Calculated properties

Compound; Space group; Case; Method; Remark; Total magnetic moment per atom [μB per atom]
C14 Laves phase Fe₂Ti; P6₃/mmc; +3% uniaxial strain along [11-20]; DFT (r2SCAN); doubtful; 1.06